RPBE//r2SCAN+rVV10 predicts that the reaction Al* + 3 F* + 2 H(Me2amd)(g) → Al vacancy + AlF(Me2amd)2(g) + 2 HF(g) (Me2amd = N,N'-dimethylacetamidinate) at a top Al atom (originally bonded to 5 F) on AlF3 in amorphous form (1.39 nm² surface cell) (remark: r2SCAN+rVV10 missed its lab check on which materials etch; one site of one small amorphous model) has an energy of the overall reaction per atom removed of 2.96 eV.
RPBE//r2SCAN+rVV10 predicts that the reaction Zr* + 4 F* + 3 HCl(g) → Zr vacancy + ZrFCl3(g) + 3 HF(g) at a top Zr atom (originally bonded to 6 F) on (-111) face of β-ZrF4 (1.80 nm² surface cell) (remark: r2SCAN+rVV10 missed its lab check on which materials etch) has an energy of the overall reaction per atom removed of 1.25 eV.
ωB97M-V//r2SCAN+rVV10 gives the etch reaction InF3(s) + 2 HCl(g) → InFCl2(g) + 2 HF(g) of bulk crystalline InF3 (R-3c) (remark: only r2SCAN+rVV10 has a lab check's verdict) an energy of the overall reaction per atom removed of 2.20 eV.
HSE06-D3(BJ)//r2SCAN+rVV10 predicts that the reaction Hf* + 4 F* + 3 SiCl4(g) → Hf vacancy + HfFCl3(g) + 3 SiFCl3(g) at a top Hf atom (originally bonded to 6 F) on HfF4 in amorphous form (1.39 nm² surface cell) (remark: r2SCAN+rVV10 missed its lab check on which materials etch; one site of one small amorphous model) has an energy of the overall reaction per atom removed of 1.79 eV.
ωB97M-V//r2SCAN+rVV10 gives the reaction Hf* + 4 F* + 4 HI(g) → Hf vacancy + HfI4(g) + 4 HF(g) at a top Hf atom (originally bonded to 5 F and 1 O) on amorphous HfO2 with 6.7 F per nm² (1.19 nm² cell) (remark: r2SCAN+rVV10 missed its lab check on which materials etch; one patch of a glass that a learned potential made; the surface is metastable, as it has a lower form) an energy of the overall reaction per atom removed of 5.85 eV.
ωB97M-V//r2SCAN+rVV10 gives the etch reaction ZrF4(s) + 3 H2(g) → ZrH3F(g) + 3 HF(g) of bulk crystalline ZrF4 (C2/c) (remark: only r2SCAN+rVV10 has a lab check's verdict) an energy of the overall reaction per atom removed of 9.34 eV.
RPBE//r2SCAN+rVV10 gives the reaction Al* + 3 F* + HI(g) → Al vacancy + AlF2I(g) + HF(g) at a top Al atom (originally bonded to 2 O and 2 F) on amorphous Al2O3 with 7.2×10¹⁴ F atoms/cm² (1.11 nm² surface cell) (remark: r2SCAN+rVV10 missed its lab check on which materials etch; one patch of a glass that a learned potential made; the surface is metastable, as it has a lower form) an energy of the overall reaction per atom removed of 2.03 eV.
r2SCAN+rVV10 predicts that the reaction Ga* + 3 F* + Sn(acac)2(g) → Ga vacancy + GaF2(acac)(g) + SnF(acac)(g) at a top Ga atom (originally bonded to 6 F) on hexacoordinate site on the (01-12) face of GaF3 (2.01 nm² surface cell) (remark: this method missed its lab check on which materials etch) has an energy of the overall reaction per atom removed of 3.35 eV.
r2SCAN+rVV10 predicts that the reaction Zr* + 4 F* + 3 SiCl4(g) → Zr vacancy + ZrFCl3(g) + 3 SiFCl3(g) at a top Zr atom (originally bonded to already come out onto the surface, 6.4 Å from its site, and has 6 F) on fluorinated (-111) facet of m-ZrO2 carrying 18.0 F per square nanometre (1.33 nm² supercell with the surface rebuilt) (remark: this method missed its lab check on which materials etch; the surface has many rebuilt forms, and lower ones may exist; the surface is metastable, as it has a lower form) has an energy of the overall reaction per atom removed of 1.49 eV.
HSE06-D3(BJ)//r2SCAN+rVV10 predicts that the reaction Li* + F* + pyridine(g) → Li vacancy + LiF(py)(g) (py = pyridine) at a top Li atom (originally bonded to 5 F) on LiF(100) facet (1.18 nm² surface cell) (remark: not checked against measurements) has an energy of the overall reaction per atom removed of 3.24 eV.
r2SCAN+rVV10 gives the reaction Al* + 3 F* + Hacac(g) → Al vacancy + AlF2(acac)(g) + HF(g) at a top Al atom (originally bonded to 4 F and 2 O) on AlOF in amorphous form (1.39 nm² supercell with the surface rebuilt) (remark: this method missed its lab check on which materials etch; one site of one small amorphous model) an energy of the overall reaction per atom removed of 4.39 eV.
rev-vdW-DF2//r2SCAN+rVV10 gives the etch reaction LaF3(s) + CH3OH(g) → LaF2(OCH3)(g) + HF(g) of bulk crystalline LaF3 (P-3c1) (remark: only r2SCAN+rVV10 has a lab check's verdict) an energy of the overall reaction per atom removed of 4.53 eV.
rev-vdW-DF2//r2SCAN+rVV10 gives the reaction Sn* + 4 F* + 4 Hhfac(g) → Sn vacancy + Sn(hfac)4(g) + 4 HF(g) at a top Sn atom (originally bonded to 6 F) on SnF4(001) facet (1.65 nm² surface cell) (remark: r2SCAN+rVV10 missed its lab check on which materials etch) an energy of the overall reaction per atom removed of 3.24 eV.
r2SCAN+rVV10 predicts that the reaction Ni* + 2 Cl* + NH3(g) → Ni vacancy + NiCl2(NH3)(g) at a top Ni atom (originally bonded to 5 Cl) on NiCl2(10-14) facet (1.44 nm² surface cell) (remark: not checked against measurements) has an energy of the overall reaction per atom removed of 2.11 eV.
rev-vdW-DF2//r2SCAN+rVV10 predicts that the reaction Sc* + 3 F* + HCl(g) → Sc vacancy + ScF2Cl(g) + HF(g) at a top Sc atom (originally bonded to 6 F) on hexacoordinate site on the (100) face of ScF3 (1.62 nm² surface cell) (remark: r2SCAN+rVV10 missed its lab check on which materials etch; includes a rearrangement of the surface; the vacancy's form may be peculiar to r2SCAN+rVV10) has an energy of the overall reaction per atom removed of 4.50 eV.